[r2SCAN] BaIrZn2Ga (space group P4/mmm): density of states at the Fermi level = 0.28 per eV per atom
[r2SCAN] Sr8InGa2 (space group Imm2): density of states at the Fermi level = 0.34 per eV per atom
[r2SCAN] Ba2Sr3Si7 (space group P-62m): density of states at the Fermi level = 0.23 per eV per atom
[r2SCAN] Ca2PdScO6 (space group P21/c): density of states at the Fermi level = 0.47 per eV per atom